Computed values

[r2SCAN] aluminium, migration of the Si_Al–V_Al pair: migration barrier for 3D percolation = 0.70 eV, energy of the highest saddle point for an impurity jump = 0.63 eV, diffusion activation energy Q = 1.42 eV, vacancy formation energy E_f = 0.79 eV, solute–vacancy pair binding energy (negative = repulsive) = 0.07 eV; vs experimental value: Al (fcc, Fm-3m): activation energy of diffusion 31.5 kcal/mol (for Si, 0.70 at.% Si, sectioning)
[RPA+ on r2SCAN's orbitals] ZnTe, Mn migration by the interstitial mechanism, zinc-blende, charge +2, unpaired electrons: 5 (remark: this method missed its lab check): migration energy E_m for 3D transport = 0.57 eV
[HSE06] monoclinic hafnium(IV) oxide [P2₁/c, monoclinic], Sᵢ migration, q=+2: E_mig within the (1 0 0) plane = 2.51 eV
[r2SCAN+rVV10 on a learned potential's paths] rhombohedral distrontium nitride [R-3m, rhombohedral], Srᵢ migration, path: the easiest: activation barrier for hopping = 0.42 eV
[CCSD(T) embedded in RPA+] 3C-carborundum, Heᵢ migration, q=0 (remark: this method missed its lab check): migration energy E_m for 3D transport = 1.59 eV
[r2SCAN] GeO2 [P3121], Mn migration by the interstitial mechanism, α-quartz, charge +2, unpaired electrons: 5: migration energy barrier along the [0 0 1] direction = 0.13 eV, upper limit of the migration energy for three-dimensional diffusion = 1.60 eV
[RPA+ on r2SCAN's orbitals] germanium, Naᵢ migration, q=+1: migration energy E_m for 3D transport = 0.96 eV
[RPA+ on r2SCAN's orbitals] AlN, W migration by the interstitial mechanism, wurtzite, charge +2, unpaired electrons: 2 (remark: this method missed its lab check): E_mig (within the (0 0 1) plane) = 2.10 eV
[HSE06] monoclinic zirconium(IV) oxide, Crᵢ migration, q=+3, unpaired electrons: 3 (remark: this method missed its lab check): diffusion barrier along [1 0 1] = 2.21 eV
[r2SCAN] ordered crystalline indium gallium zinc oxide [P2/m, monoclinic], Feᵢ migration, q=+2, unpaired electrons: 4: migration energy barrier along the [0 1 0] direction = 0.64 eV, upper bound to the energy barrier for 2D migration in the (0 0 1) plane = 0.77 eV, upper limit of the migration energy for three-dimensional diffusion = 3.56 eV
[r2SCAN on a learned potential's paths] rhombohedral Li₄Ta₃NbO₁₂ [R3, rhombohedral], Li diffusion via vacancies, ion charge: 1, path: the easiest: activation barrier for hopping = 1.30 eV
[HSE06] zircon-type ZrSiO₄ [I4₁/amd, tetragonal], Liᵢ migration, q=+1: migration energy barrier along the [0 0 1] direction = 0.08 eV
[r2SCAN] zinc-blende boron nitride, Gaᵢ migration, q=+1 (remark: this method missed its lab check): migration energy E_m for 3D transport = 5.37 eV
[r2SCAN] magnesium monoxide, Nᵢ migration, q=-1 (remark: this method missed its lab check): migration energy E_m for 3D transport = 1.26 eV
[HSE06] elemental silicon, Liᵢ migration, q=+1: migration energy E_m for 3D transport = 0.64 eV
[HSE06] zinc-blende ZnS [F-43m, cubic], Beᵢ migration, q=+2: migration barrier for 3D percolation = 1.35 eV
[HSE06] orthorhombic yttrium(III) fluoride [Pnma, orthorhombic], Taᵢ migration, q=+2, unpaired electrons: 1: migration energy barrier along the [0 1 0] direction = 1.48 eV
[HSE06] indium monophosphide, migration of the B_In–V_In pair, q=-3: migration barrier for 3D percolation = 2.84 eV, energy of the highest saddle point for an impurity jump = 2.84 eV
[r2SCAN] gallium(III) antimonide, Brᵢ migration, q=-1 (remark: In r2SCAN, at the highest saddle, a mostly filled level lies 0.26 eV above the host's conduction edge, so with that method's gap the defect may not hold this charge there; not checked against measurements): migration energy E_m for 3D transport = 0.86 eV
[RPA+ on r2SCAN's orbitals] WSe2, Na migration by the interstitial mechanism, bulk 2H, charge +1 (remark: r2SCAN's barrier changed by -0.11 eV from the smaller supercell to the larger, so it may not be converged in the cell's size; this method missed its lab check): E_mig (within the (0 0 1) plane) = 1.19 eV
[HSE06] GaAs, S migration by the interstitial mechanism, zinc-blende, charge 0: migration energy E_m for 3D transport = 0.87 eV
[RPA+ on r2SCAN's orbitals] bulk 2H-moly disulfide, Arᵢ migration, q=0 (remark: r2SCAN's barrier changed by -0.35 eV from the smaller supercell to the larger, so it may not be converged in the cell's size; this method missed its lab check): E_mig (within the (0 0 1) plane) = 1.45 eV
[RPA+ on HSE06's orbitals] wurtzite beryllium monoxide, Liᵢ migration, q=+1 (remark: this method missed its lab check): E_mig (within the (0 0 1) plane) = 1.49 eV
[RPA+ on HSE06's orbitals] rutile tin(IV) oxide, Nᵢ migration, q=+3 (remark: this method missed its lab check): diffusion barrier along [0 0 1] = 0.61 eV
[RPA+ on r2SCAN's orbitals] AlAs, Cu migration by the interstitial mechanism, zinc-blende, charge +1: migration energy E_m for 3D transport = 0.38 eV
[r2SCAN] bixbyite scandium sesquioxide [Ia-3, cubic], Brᵢ migration, q=-1 (remark: In r2SCAN a form with the displaced host atom further from the guest, or the host further rearranged, lies up to 1.2 eV below the lowest compact form): migration barrier for 3D percolation = 1.66 eV
[HSE06] gallium mononitride, migration of the B_Ga–V_Ga pair, q=-3 (remark: this method missed its lab check): migration energy E_m for 3D transport = 2.14 eV
[HSE06 on a learned potential's paths] ilmenite-type magnesium metagermanate [R-3, rhombohedral], Mgᵢ migration, ion charge: 2, path: the easiest: activation barrier for hopping = 2.31 eV
[r2SCAN] gallium monophosphide, migration of the Se_P–V_P pair, q=+2 (remark: The guest and the vacancy have formal charges of one sign, so they may repel, and be kept together only by the definition; The lowest form's or the saddle's largest moves, in the smaller cell and then in HSE06, add up to over 0.8 Å, so HSE06's value is less sure): migration barrier for 3D percolation = 2.91 eV
[r2SCAN+rVV10 on a learned potential's paths] rhombohedral MgCdTe₂ [R3m, rhombohedral], Mgᵢ migration, ion charge: 2, path: the easiest: activation barrier for hopping = 0.74 eV
[r2SCAN] rhombohedral lanthanum aluminium oxide [R-3c, rhombohedral], Pdᵢ migration, q=+2: migration barrier for 3D percolation = 3.30 eV
[HSE06 on a learned potential's paths] Ba2ZnUO6 [Fm-3m], O migration by the vacancy mechanism, charge: -2, path: the easiest: activation barrier for hopping = 0.60 eV